Simulation summary

O2 Ru1 (P4₂/mnm, #136), interstitial hydrogen diffusion, at the highest saddle for diffusion along [001], H next to 2 O
functional: DFT-r2SCAN
remark: run without spin, though r2SCAN would give the crystal moments
d_min(H-O): 1.20 angstrom
shortest distance from H to any O site of the undistorted host lattice: 1.40 angstrom
H jump distance: 1.68 angstrom